DFT results

rev-vdW-DF2//r2SCAN+rVV10 gives the ligand transfer F* + AlCl(CH3)2 → CH3* + AlFCl(CH3), which hands CH3 to a top Al atom (originally bonded to 2 O and 2 F; already with 2 CH3 in place of as many F) on fluorinated α-Al2O3 (0001) surface with an F coverage of 10.2 nm⁻² (1.37 nm² surface cell) (remark: not checked against measurements; a state may be metastable; the starting surface has a lower form) a ΔE (separated reactants → separated products, most stable surface structure found) of 1.23 eV.
rev-vdW-DF2 gives the elementary step CHOH* → CH* + OH* on the Al-terminated D0₂₃-ZrAl3(110) slab (remark: not checked against measurements) a ΔE_r (each adsorbed species calculated separately) of -2.23 eV.
HSE06-D3(BJ)//r2SCAN+rVV10 with a ωB97M-V cluster correction predicts that the etch step (*Si)GeF3 + *Ge-F → *Si + *Ge + GeF4(g) (GeF4 leaving, with a neighbour's F; once the site has reacted with 2 F2) on Si0.5Ge0.5(100)-(2×1), with one F on each dimer atom (at the Ge that starts bonded to F at 1.70, F at 1.76, F at 1.76, F at 2.27 and Si at 2.37 Å, whose 2.37 Å bond breaks, 1.22 nm² cell) (remark: r2SCAN+rVV10 missed its lab check on desorption; may include the relief of strain in an etched pit; one random arrangement of the alloy) has a ΔE for the reaction giving separated products of 1.85 eV and a desorption energy of the gas-phase product of 0.44 eV.
optB88-vdW//rev-vdW-DF2 gives the reaction Ti(CH3CH(CH3)O)3(CH3C(CH3)O)* → Ti(CH3CH(CH3)O)3* + CH3C(CH3)O* on Si/Ti-terminated Ti5Si3(0001) (remark: this method puts whole depositions too far uphill; the program warned about an electronic state) a ΔE_r (each adsorbed species calculated separately) of -1.49 eV.
rev-vdW-DF2 gives the surface reaction RuCl2(CO)3(ads) + AlCl3(ads) → RuCl(CO)3(ads) + AlCl4(ads) on Al/Ru-terminated RuAl(110) (remark: this method puts whole depositions too far uphill) a ΔE_r (each adsorbed species calculated separately) of -0.20 eV.
r2SCAN+rVV10//rev-vdW-DF2 predicts that the reaction HF* → F* + H* on Si-terminated PtSi(011) (axes b < a < c) precovered with 5.7 F per nm² (surface cell area 1.58 nm²) (remark: not checked against measurements; the surface itself rearranges; the layer rearranges into a lower form than its reference; an adsorbed state may be short-lived) has a ΔE_r (each adsorbed species calculated separately) of -0.48 eV.
RPBE//rev-vdW-DF2 predicts that *Al(C2H5)Cl2 → *Al(C2H5)Cl + *Cl on NiAl(100) (Al-terminated) (remark: this method puts whole depositions too far uphill) has a ΔE_r (each adsorbed species calculated separately) of -0.03 eV.
r2SCAN on r2SCAN+rVV10 geometries predicts that the reaction B-N + HBr → B-Br + H-N of one molecule with one B-N bond in SiBCN glass (H atomic fraction 8%, model stoichiometry Si28B24N54C8H10) (lowest value found among bonds of this type) (remark: the same calculation in r2SCAN+rVV10 missed its lab check on reaction energies; the glass is a bond-switching model; this glass's gap and easiest reactions may be those of defects; the attacked bond doesn't fully break) has an energy change on reaction, starting from the free gas and the gas-free glass (negative when favoured) of -1.54 eV.